DFT results

H_Se defect in a free-standing 2H-MoSe2 monolayer was studied in r2SCAN+rVV10 (remark: not checked against measurements), where its neutral defect formation energy referenced to H2 gas and solid Se equals 2.40 eV.
In_Mo defect in a free-standing 2H-MoS2 monolayer was studied in HSE06 (remark: not checked against measurements), where its formation energy when neutral (from solid In and bcc Mo) equals 5.67 eV.
OH_Te defect in free-standing single-layer 2H-MoTe2 was studied in r2SCAN+rVV10 (remark: the same atoms are lower as another defect; a lower bound, as the guest's own compounds aren't counted; not checked against measurements), where its ΔHf of the neutral defect, Mo-rich, O referenced to O2 gas and H to H2 gas equals -1.45 eV and its ΔHf of the neutral defect, Te-rich, O referenced to O2 gas and H to H2 gas equals -1.12 eV.
the V_W–Vac_Se defect complex in free-standing monolayer 2H-WSe2 was studied in rev-vdW-DF2 (remark: a carrier spreads over the cell; a lower bound, as the guest's own compounds aren't counted; not checked against measurements), where its formation energy of the neutral defect under W-rich conditions, with μ_V referenced to bcc V equals 1.74 eV and its formation energy of the neutral defect under Se-rich conditions, with μ_V referenced to bcc V equals 1.00 eV.